First-principles data

Li substituting for C in 4H-silicon carbide in P63mc, No. 186 (4H phase, k site of the C sublattice, net charge -1, off-center relaxation of Li to a vacancy–interstitial-type geometry) was studied in r2SCAN meta-GGA, where its minimum lithium–carbon separation within the combined coordination environment of Li and its starting site equals 2.02 Å, its longitudinal spring constant between lithium and its nearest carbon atom among the neighbors of its relaxed and initial positions equals 2.6 eV/Å², its Li–C distance for the 2nd to 3rd nearest C atoms among the neighbors of Li and of its initial site equals 2.03 Å, its longitudinal force constant between Li and each of the 2nd to 3rd nearest C atoms neighboring it or its starting site equals 2.3 eV/Å², its lithium–silicon separation (2 closest Si atoms neighbouring Li or its initial position) equals 2.18 Å and its k_stretch(Li–Si) for the 2 nearest Si neighbouring Li or its starting site equals 6.3 eV/Å².
Interstitial Li in C in Fd-3m (charge +1) was studied in r2SCAN meta-GGA, where its Li-C bond length (4 nearest C atoms) equals 1.63 Å, its Li–C stretching force constant for the 4 nearest C neighbors equals 16.3 eV/Å², its Li–C distance (5th to 10th nearest C atoms) equals 1.84 Å and its Li–C stretching force constant for the 5th to 10th nearest C atoms equals 6.7 eV/Å².